ωB97M-V//ωB97X-D3(BJ) predicts that gaseous SnCl4(SMe2) (name: tetrachloro(dimethyl sulfide)tin) has a S 3p component of the MO emptied upon vertical ionization of 66 %, a Cl 3p component of the MO emptied upon vertical ionization of 21 %, a H 1s component of the MO emptied upon vertical ionization of 8 % and an RMS radius of the vertically ionized orbital of 2.1 Å.
r2SCAN meta-GGA gives an In atom (neighbours O at 2.06, 2.08, 2.11, 2.11 and 2.25 Å; nearest metal In at 3.20 Å; 5.09 Å from the defect) at an O vacancy (charge +1; the missing O was bonded to 3 In and 1 Ga; nearest metals Ga at 1.9 Å, In at 2.3 Å, In at 2.5 Å, In at 2.8 Å and In at 3.5 Å) in amorphous InGaZnO_x (In/Ga/Zn molar ratio 10/1/1) (remark: not checked against measurements; a learned potential made the glass; this method's Ga and In couplings were 30 to 70% too small in two measured radicals; the isotropic part lacks core polarization; this form is never the stable one in HSE06) a ¹¹⁵In hyperfine tensor average (Axx + Ayy + Azz)/3 of 130 MHz, a ¹¹⁵In A-tensor principal value (smallest by absolute value) of 126 MHz, a principal ¹¹⁵In hyperfine coupling constant of intermediate magnitude of 127 MHz and a ¹¹⁵In hyperfine coupling tensor principal component (largest in magnitude) of 136 MHz.
r²SCAN ΔSCF on r²SCAN+rVV10 geometries gives a surface F atom (bonded to Si, and to Hf of the adsorbate; level with the adsorbate-free surface's top heavy atom; one of 2 alike) beside reacted HfCl4 (split into Cl3FHf (with F from the slab, on F) and Cl (on Si)) on Si(100)-(2×1), with one F on each dimer atom (coverage 0.85 per nm²) (remark: its lab check passed, but had no case like this; other products may be lower) a F 1s BE (vs. E_vac of the adsorbate-free surface, one-point calibration to experiment) of 692.12 eV.
one-shot HSE06 on r²SCAN+rVV10 orbitals and geometries predicts that a free-standing (011) film of 8 cation layers cut from polar orthorhombic (Pca21) Hf0.5Zr0.5O2 (polar axis c, Hf and Zr in alternate planes, at -1.5% biaxial strain, bare, faces named by its polarization as cut) (remark: not checked against measurements; the film left that phase as it relaxed, and what it became depends on the search; the k-mesh can miss a band edge) has an ionization energy at the positive polar face of 6.82 eV, an ionisation energy at the polarisation's negative face of 6.82 eV, a P+ surface electron affinity of 1.58 eV, an electron affinity χ of the negatively poled surface of 1.58 eV and a theoretical band gap (counting any surface states) of 5.24 eV.
B2GP-PLYP-D3(BJ)//ωB97X-D3(BJ) gives ion-pair production in the gas phase (e + VOF₃ → VOF₂⁺ + F⁻ + e) (remark: not checked against measurements) a thermochemical reaction threshold ΔE(0 K) of 11.73 eV.
r²SCAN+rVV10 predicts that one H2O molecule in amorphous SiO2 (at one cell's lowest site, centred 2.75 Å from the nearest atom of the undisturbed glass, closest contact H to O 1.89 Å, at rest) (remark: a learned potential made the glass) has an atoms-in-molecules (AIM) net molecular charge of -0.01 e, a largest bond distance within the molecule of 0.970 Å, a max. glass-atom displacement of 0.14 Å and a strain energy E_strain of the host glass of 0.10 eV.
r²SCAN+rVV10 predicts that the polar Pca2₁ phase of ZrO₂ with 6.25 cat.% Ti (Zr₃₀Ti₂O₆₄ SQS (one configuration), (001) film, in-plane strain -3% biaxial, single domain, long axis labelled 1, polarization axis labelled 3 with its sense taken from the fluorite parent) (remark: not checked against measurements) has an elastic tensor component C44 of 91 GPa, an elastic tensor component C55 of 105 GPa and an elastic tensor component C66 of 154 GPa.
r²SCAN-D4//ωB97X-D3(BJ) predicts that the gas-phase dissociative electron attachment e⁻ + ZnEt(NMe2) → ZnEt + NMe2⁻ (remark: not checked against measurements) has a thermochemical reaction threshold ΔE(0 K) of 2.28 eV.
DFT (PBEsol) gives SrTiO₃ with the perovskite structure (film orientation: (111), biaxial strain: -3%, SG: C2/m, axes: pseudocubic a ≤ b ≤ c, T: 0 K, single domain, constant strain) (remark: the same calculation in r2SCAN+rVV10 missed its lab check; functionals disagree over twofold along one direction; omits the quantum motion that keeps real SrTiO3 non-polar) a smallest eigenvalue of the static dielectric tensor of 183, an intermediate principal component of the diagonalized static dielectric tensor of 218 and a largest eigenvalue of the static dielectric tensor of 453.
r²SCAN + Landauer transport predicts that O at the Σ17 (410)[001] symmetric tilt grain boundary in fcc Cu (interstitial, 1.26 solute atoms per nm²) (remark: this method missed its lab check on pure metals' clean boundaries; may not be converged) has a solute-induced increase in specific grain boundary resistance of 0.138 fΩ m², an ASR (area-specific resistance) of 0.267 fΩ m², an electron reflection coefficient R (mean) of 23.2 % and an area-normalized Landauer conductance of 0.8711 ×10¹⁵ S/m².
r²SCAN+rVV10 predicts that one V atom on free-standing monolayer 1H-MoS2 with two neighbouring S vacancies in the upper face (where it lands from above) (remark: this method missed its lab check) has an out-of-plane position relative to the sheet centre plane of 1.88 Å.
rev-vdW-DF2 gives MoO adsorbed on Mo/Si-terminated tetragonal MoSi2(110) a shortest adsorbate-to-substrate Mo–Si bond distance of 2.34 Å, a nearest-neighbour distance from adsorbate Mo to surface Mo of 2.86 Å, a shortest adsorbate-to-substrate O–Mo bond distance of 2.06 Å and a molybdenum–oxygen bond length in the adsorbate of 1.82 Å.
transition-state theory on HSE06-D3(BJ)//r²SCAN+rVV10 predicts that the reaction MoCp2H2 → MoH(C5H5)2* + H* (MoCp2H2 = bis(cyclopentadienyl)dihydridomolybdenum) on amorphous MoO₃, OH coverage 4.1 nm⁻² (native MoOx model) (supercell area 1.46 nm², p_gas = 10 Pa) (remark: r2SCAN+rVV10 missed its lab check on sticking probabilities; one patch of a glass that a learned potential made; the path was followed in a higher electronic state; the product can fall back, so it assumes a further step that takes 1 s; with estimated vibrations) has a lg(r_net / s⁻¹) per site, competing pathways excluded, T = 150 °C of -15.4, a lg(r_net / s⁻¹) per site, competing pathways excluded, T = 250 °C of -12.4, a lg(r_net / s⁻¹) per site, competing pathways excluded, T = 350 °C of -10.3 and a lg(r_net / s⁻¹) per site, competing pathways excluded, T = 450 °C of -8.8.
ωB97M-V with measured sublimation enthalpies predicts that the reaction Ru(dmpd)2(g) + 4 chd(g) → Ru(s) + 4 cyclo[CH2CH2CH2CH2CHCH](g) + 7/3 C6H6(g) (chd: 1,3-cyclohexadiene, dmpd: 2,4-dimethylpentadienyl) (remark: this method missed its lab check) has a reaction enthalpy ΔH at T = 298 K of -4.82 eV.
HSE06 + Boltzmann transport with a constant mean free path gives the Ca-Pt-In compound CaPtIn₂ (Cmcm, orthorhombic) (r²SCAN geometry, a < c < b setting) (remark: not checked against measurements) a [ρ(B) − ρ(0)]/ρ(0) (orbital, B ⊥ J, mean of three axes, Bλ = 100 T nm) of 2.4 %, a [ρ(B) − ρ(0)]/ρ(0) (orbital, B ⊥ J, mean of three axes, Bλ = 1000 T nm) of 52 %, a longitudinal orbital MR ratio [ρ(B) − ρ(0)]/ρ(0) at Bℓ = 100 T nm, three-axis mean of 1.0 % and a longitudinal orbital MR ratio [ρ(B) − ρ(0)]/ρ(0) at Bℓ = 1000 T nm, three-axis mean of 22 %.
DFT (PBEsol) predicts that BaCu2Sb2 (P4/nmm) (r2SCAN structure) has a mean Fermi velocity vF of 7.75 ×10⁵ m/s.